Computed values

1. SrBi2O4 (space group R-3m): r2SCAN+rVV10 exfoliation energy per unit area 18.3 meV Å⁻², layer exfoliation energy (ΔE_exf) 36 meV per atom, exfoliation energy E_exf referenced to a more stable stacking sequence 19.7 meV Å⁻²
2. Bi1 Ni2 Te3 (space group C2/m, #12): r2SCAN+rVV10 exfoliation energy per unit area 37.0 meV Å⁻², layer exfoliation energy (ΔE_exf) 159 meV per atom, monolayer density of states at the Fermi level 0.39 per eV per atom, monolayer WF 4.60 eV, monolayer thickness excluding van der Waals radii 2.94 Å
3. Mn1 S4 Zr1 (space group P2/m, #10): r2SCAN+rVV10 exfoliation energy per unit area 19.5 meV Å⁻², layer exfoliation energy (ΔE_exf) 69 meV per atom, monolayer ionization potential 6.26 eV, monolayer electron affinity 5.72 eV
4. C7H5KOS (space group C2/c, #15): r2SCAN+rVV10 exfoliation energy per unit area 10.8 meV Å⁻², layer exfoliation energy (ΔE_exf) 8 meV per atom, monolayer ionization potential 4.82 eV, monolayer electron affinity 2.16 eV
5. TlS2O6F2 (space group P-3): r2SCAN+rVV10 exfoliation energy per unit area 10.4 meV Å⁻², layer exfoliation energy (ΔE_exf) 22 meV per atom, exfoliation energy E_exf referenced to a more stable stacking sequence 11.6 meV Å⁻²
6. Br6 Hf1 Sn1 (space group P-31c, #163): r2SCAN+rVV10 exfoliation energy per unit area 11.0 meV Å⁻², layer exfoliation energy (ΔE_exf) 60 meV per atom, monolayer ionization potential 6.62 eV, monolayer electron affinity 3.65 eV
7. SbTe5 (space group P2/m): r2SCAN+rVV10 exfoliation energy per unit area 21.3 meV Å⁻², layer exfoliation energy (ΔE_exf) 112 meV per atom, rigid-layer exfoliation energy 30.0 meV Å⁻², monolayer density of states at the Fermi level 0.35 per eV per atom, monolayer WF 5.05 eV
8. WTe2 (space group P63/mmc): r2SCAN+rVV10 exfoliation energy per unit area 23.0 meV Å⁻², layer exfoliation energy (ΔE_exf) 83 meV per atom, monolayer ionization potential 4.88 eV, monolayer electron affinity 3.71 eV
9. Ge2 Se1 Sn1 Te2 (space group Cmc21, #36): r2SCAN+rVV10 exfoliation energy per unit area 12.7 meV Å⁻², layer exfoliation energy (ΔE_exf) 75 meV per atom, exfoliation energy E_exf referenced to a more stable stacking sequence 22.9 meV Å⁻²
10. PtSnSe4 (space group C2/m): r2SCAN+rVV10 exfoliation energy per unit area 22.0 meV Å⁻², layer exfoliation energy (ΔE_exf) 90 meV per atom, monolayer ionization potential 5.76 eV
11. Br1 Zr1 (space group R-3m, #166): r2SCAN+rVV10 exfoliation energy per unit area 17.7 meV Å⁻², layer exfoliation energy (ΔE_exf) 47 meV per atom, monolayer WF 3.51 eV, monolayer thickness excluding van der Waals radii 6.10 Å, lattice strain on going from bulk to free-standing monolayer 0.0 %
12. Hf1 S6 U2 (space group C2/m, #12): r2SCAN+rVV10 exfoliation energy per unit area 15.9 meV Å⁻², layer exfoliation energy (ΔE_exf) 70 meV per atom, monolayer density of states at the Fermi level 0.43 per eV per atom, monolayer WF 5.38 eV
13. Ag1 Ba8 Pt3 (space group R-3m, #166): r2SCAN+rVV10 exfoliation energy per unit area 31.5 meV Å⁻², layer exfoliation energy (ΔE_exf) 194 meV per atom, monolayer density of states at the Fermi level 0.86 per eV per atom, monolayer WF 2.62 eV, monolayer total magnetic moment 0.96 μB per formula unit
14. I2 O1 Pa1 (space group R3m, #160): r2SCAN+rVV10 exfoliation energy per unit area 17.0 meV Å⁻², layer exfoliation energy (ΔE_exf) 56 meV per atom, monolayer ionization potential 4.52 eV, monolayer electron affinity 4.46 eV
15. Cd(H2PO2)2 (space group C2/c): r2SCAN+rVV10 exfoliation energy per unit area 14.2 meV Å⁻², layer exfoliation energy (ΔE_exf) 23 meV per atom, monolayer ionization potential 6.37 eV, monolayer electron affinity 1.11 eV
16. C14H14Cl2N4Pb (space group P2/c, #13): r2SCAN+rVV10 exfoliation energy per unit area 14.7 meV Å⁻², layer exfoliation energy (ΔE_exf) 27 meV per atom, monolayer ionization potential 5.16 eV
17. Au2 Ca1 F12 (space group C2, #5): r2SCAN+rVV10 exfoliation energy per unit area 13.0 meV Å⁻², layer exfoliation energy (ΔE_exf) 19 meV per atom, monolayer ionization potential 10.64 eV, monolayer electron affinity 7.90 eV
18. In1 S3 Sb1 (space group C2/m, #12): r2SCAN+rVV10 exfoliation energy per unit area 16.5 meV Å⁻², layer exfoliation energy (ΔE_exf) 42 meV per atom, exfoliation energy E_exf referenced to a more stable stacking sequence 16.7 meV Å⁻²
19. Br6 Hf1 Na2 (space group P-31m, #162): r2SCAN+rVV10 exfoliation energy per unit area 9.6 meV Å⁻², layer exfoliation energy (ΔE_exf) 46 meV per atom, exfoliation energy E_exf referenced to a more stable stacking sequence 10.3 meV Å⁻²
20. Cl2 O3 Sb2 Zn1 (space group Pnma, #62): r2SCAN+rVV10 exfoliation energy per unit area 43.7 meV Å⁻², layer exfoliation energy (ΔE_exf) 98 meV per atom, monolayer ionization potential 8.23 eV
21. SrAl (space group R-3m): r2SCAN+rVV10 exfoliation energy per unit area 44.2 meV Å⁻², layer exfoliation energy (ΔE_exf) 193 meV per atom, monolayer density of states at the Fermi level 0.73 per eV per atom, monolayer WF 2.74 eV, monolayer thickness excluding van der Waals radii 4.40 Å
22. Cr3O8 (space group P-1): r2SCAN+U+rVV10 exfoliation energy per unit area 22.7 meV Å⁻², layer exfoliation energy (ΔE_exf) 55 meV per atom, monolayer ionization potential 8.28 eV, monolayer electron affinity 7.50 eV
23. Ir1 Rh1 Sr2 (space group Cm, #8): r2SCAN+rVV10 exfoliation energy per unit area 36.4 meV Å⁻², layer exfoliation energy (ΔE_exf) 146 meV per atom, monolayer density of states at the Fermi level 0.77 per eV per atom, monolayer WF 2.72 eV, monolayer total magnetic moment 1.42 μB per formula unit
24. Ag2 Al1 Ba6 (space group Fmmm, #69): r2SCAN+rVV10 exfoliation energy per unit area 43.3 meV Å⁻², layer exfoliation energy (ΔE_exf) 246 meV per atom, monolayer density of states at the Fermi level 0.81 per eV per atom, monolayer WF 2.75 eV, monolayer total magnetic moment 2.22 μB per formula unit
25. Br1 Ca1 Mg1 P1 (space group R-3m, #166): r2SCAN+rVV10 exfoliation energy per unit area 11.7 meV Å⁻², layer exfoliation energy (ΔE_exf) 23 meV per atom, monolayer ionization potential 6.16 eV, monolayer electron affinity 3.71 eV
26. Ge1 O1 (space group Pmn21, #31): r2SCAN+rVV10 exfoliation energy per unit area 21.9 meV Å⁻², layer exfoliation energy (ΔE_exf) 75 meV per atom, rigid-layer exfoliation energy 26.3 meV Å⁻², monolayer ionization potential 6.15 eV
27. H2 O6 Se2 Sr1 (space group P-1, #2): r2SCAN+rVV10 exfoliation energy per unit area 34.3 meV Å⁻², layer exfoliation energy (ΔE_exf) 64 meV per atom, monolayer ionization potential 5.68 eV, monolayer electron affinity 0.77 eV, monolayer thickness excluding van der Waals radii 8.25 Å
28. Se4 Ta1 Zr1 (space group C2/m, #12): r2SCAN+rVV10 exfoliation energy per unit area 21.6 meV Å⁻², layer exfoliation energy (ΔE_exf) 82 meV per atom, exfoliation energy E_exf referenced to a more stable stacking sequence 21.9 meV Å⁻², monolayer density of states at the Fermi level 0.35 per eV per atom, monolayer WF 5.01 eV
29. Au3 F18 Sb2 (space group P21/c, #14): r2SCAN+rVV10 exfoliation energy per unit area 25.7 meV Å⁻², layer exfoliation energy (ΔE_exf) 46 meV per atom, monolayer ionization potential 9.48 eV, monolayer electron affinity 8.25 eV
30. Ni(H2PO4)2·2H2O (space group P21/c, #14): r2SCAN+U+rVV10 exfoliation energy per unit area 32.0 meV Å⁻², layer exfoliation energy (ΔE_exf) 64 meV per atom, rigid-layer exfoliation energy 65.0 meV Å⁻², monolayer ionization potential 6.63 eV
31. GdPSeS3 (space group P21/m): r2SCAN+rVV10 exfoliation energy per unit area 15.5 meV Å⁻², layer exfoliation energy (ΔE_exf) 54 meV per atom, monolayer ionization potential 6.57 eV, monolayer electron affinity 4.25 eV, monolayer thickness excluding van der Waals radii 5.34 Å
32. In1 S1 (space group P-6m2, #187): r2SCAN+rVV10 exfoliation energy per unit area 15.5 meV Å⁻², layer exfoliation energy (ΔE_exf) 50 meV per atom, monolayer ionization potential 6.67 eV, monolayer electron affinity 4.36 eV